Simulation summary

| Compound | Functional | Remark | Ea from the adsorbed reactant [eV] |
|---|---|---|---|
| BHOC(CH3)(CHC(CH3)(O))(ads) → BOC(CH3)(CHC(CH3)(O))(ads) + H(ads) on Ru(10-15) | optB88-vdW//rev-vdW-DF2 | the same calculation in rev-vdW-DF2 missed its lab check | 0.06 |
| the reaction CHCCCHO* → CCCHO* + CH* on Mo(110) | rev-vdW-DF2 | this method missed its lab check | 0.72 |